Y6AsPS4 (space group C2/m)
functional: GGA-PBEsol
bulk modulus: 96 GPa

CuIn4AlSe8 (space group P-42m)
functional: PET-OMAD-S (machine-learned potential)
bulk modulus: 32 GPa

hexagonal SrNi (space group P6_3/mmc)
functional: HSE03
bulk modulus: 41 GPa

tetragonal Ag2NiAl3 (space group P4/mmm)
functional: HSE12s
bulk modulus: 103 GPa

hexagonal Ni3Al2Bi (space group P-6m2)
functional: HSE
bulk modulus: 129 GPa

cubic Hf4O (space group Pm-3m)
functional: GGA-PBEsol
bulk modulus: 149 GPa

rhombohedral Cs2TeN2 (space group R-3m)
functional: GGA-PBEsol
bulk modulus: 12 GPa

cubic triiron tetraselenide (space group Fd-3m)
functional: r²SCAN
remark: not the ground state; doubtful
bulk modulus: 70 GPa

orthorhombic Zr2AuAg (space group Pmm2)
functional: GGA-PBEsol
bulk modulus: 129 GPa

Al2AsSb (space group R-3m)
functional: PET-OMAD-S (machine-learned potential)
bulk modulus: 71 GPa

tetragonal Sr2CaCu (space group P4mm)
functional: GGA-PBEsol
bulk modulus: 21 GPa

Ta2W2Mo (space group I4mm)
functional: MACE-MPA-0 (machine-learned potential)
bulk modulus: 309 GPa

tetragonal Cu2AgZn (space group P4/mmm)
functional: GGA-PBEsol
bulk modulus: 137 GPa

trigonal RhCuAl4 (space group P3m1)
functional: GGA-PBEsol
bulk modulus: 111 GPa

orthorhombic La2PtSi3 (space group Imm2)
functional: PET-OMAD-S (machine-learned potential)
bulk modulus: 102 GPa

tetragonal Mo4CuGa (space group I422)
functional: PET-OMat-S (machine-learned potential)
bulk modulus: 183 GPa